Calculations on the reaction Hf(NMe2)4 → C8H23HfN4* + H* (by C-H scission; Hf(NMe2)4 = tetrakis(dimethylamido)hafnium) at a full inhibitor layer of butanethiol (bound by BuSH → C4H9S* + H*; 4.4 per nm²) on clean NiSi(010) facet (space group No. 62 in the Pnma setting, shortest lattice vector b) (10 Pa gas pressure, 1.13 nm² cell) with transition-state theory on r2SCAN+rVV10 (remark: not checked against measurements; a product has no bond to the surface, and might desorb; the slab has a lower form; with estimated vibrations) yield a log10 of the reverse rate constant in s⁻¹ (250 °C) of 4.2.

Calculations on the reaction MoCl5 → MoCl4* + Cl* at a full inhibitor layer of pinacolborane (bound by HBpin → BC6H12O2* + ½ H2; 2.7 per nm²), less one molecule per cell, on bare W(110) (1.48 nm² cell) with optB88-vdW//r2SCAN+rVV10 (remark: not checked against measurements; from a constrained structure, not a true saddle) yield a transition-state energy (relative to the separated reactants) of -5.51 eV, an activation barrier (from the adsorbed state) of 0.60 eV and a shift of the transition-state energy by the inhibitor (inhibited less uninhibited surface, each at its best site) of 0.48 eV.

Calculations on the reaction [C3H3N2]* + Ru(tmm)(CO)3 → [C3H3N2]Ru(tmm)(CO)2* + CO (Ru(tmm)(CO)3 = tricarbonyl(trimethylenemethane)ruthenium) at a full inhibitor layer of imidazole (bound by imidazole → C3H3N2* + ½ H2; 3.9 per nm²) on pristine TiN(100) (cell footprint 1.78 nm²) with optB88-vdW//r2SCAN+rVV10 (remark: not checked against measurements; a higher saddle may lie on the way; from a constrained structure, not a true saddle; its electronic state is in doubt; other bonds change too; the top may be a constrained point on the way into the layer) yield a transition-state energy (relative to the separated reactants) of 0.70 eV.

With optB88-vdW//r2SCAN+rVV10, we obtain for the reaction O-H* + Hf(MeCp)2Me2 → O-Hf(MeCp)Me2* + MeCpH (Hf(MeCp)2Me2 = dimethylbis(methylcyclopentadienyl)hafnium) on amorphous MoO3 with 4.1 OH per nm² (a model of molybdenum's native oxide) (1.46 nm² cell) (remark: r2SCAN+rVV10 missed its lab check on barriers; from a constrained structure, not a true saddle; one patch of a glass that a learned potential made) an activation barrier (from the adsorbed state) of 0.77 eV and a transition-state energy (relative to the separated reactants) of -0.37 eV.

With r2SCAN+rVV10, we obtain for the reaction O-[C10H23Si]* + MoO2Cl2 → O-MoOCl2(O[C10H23Si])* at a full inhibitor layer of (dimethylamino)dimethyl(octyl)silane (bound by SiMe2(nOct)(NMe2) + H* → SiC10H23* + C2H7N; 2.7 per nm²) on OH-terminated amorphous Al2O3 (7.2 OH nm⁻²) (cell footprint 1.11 nm²) (remark: not checked against measurements; one patch of a glass that a learned potential made; the slab has a lower form) a reaction energy (from the separated reactants to the adsorbed products) of -0.94 eV.

Calculations on the reaction [C4H9S]* + HfCl4 → Cl* + [C4H9S]HfCl3 at a full inhibitor layer of butanethiol (bound by BuSH + OH* → C4H9S* + H2O; 3.8 per nm²), less one molecule per cell, on hydroxylated monoclinic HfO2(-111) surface with 2.3 terminal and 2.3 bridging OH groups per nm² (cell footprint 1.31 nm²) with r2SCAN+rVV10 (remark: not checked against measurements) yield a reaction energy (from the separated reactants to the separated products) of 0.58 eV.

With optB88-vdW//r2SCAN+rVV10, we obtain for the reaction O-H* + Mo(MeCp)(CO)2(NO) → O-Mo(CO)2(NO)* + MeCpH (Mo(MeCp)(CO)2(NO) = dicarbonyl(methylcyclopentadienyl)(nitrosyl)molybdenum) at a full inhibitor layer of bis(dimethylamino)dimethylsilane (bound by SiMe2(NMe2)2 + H* → SiC4H12N* + C2H7N; 2.1 per nm²), less one molecule per cell, on OH-terminated amorphous SiO2 (4.1 OH nm⁻²) (cell footprint 1.45 nm²) (remark: not checked against measurements; one patch of a glass that a learned potential made; the reference layer relaxed to a lower form; the slab has a lower form) a reaction energy (from the separated reactants to the adsorbed products) of -0.27 eV and a reaction energy (from the separated reactants to the separated products) of 1.03 eV.

With r2SCAN+rVV10, we obtain for MoO2Cl2 adsorbed on a full inhibitor layer of butanethiol (bound by BuSH + OH* → C4H9S* + H2O; 3.0 per nm²) on hydroxylated m-ZrO2(-111) slab carrying 4.5 bridging OH per nm² (cell footprint 1.33 nm²) a shortest distance from the molecule's Cl to the surface's Zr of 2.66 Å, a shortest distance from the molecule's Mo to an inhibitor's S of 2.51 Å, a shortest distance from the molecule's O to the surface's Zr of 2.25 Å, a height of the precursor's Mo above the undisturbed layer's top heavy atom of -3.5 Å and a net Bader charge of the adsorbed molecule of -0.36 e.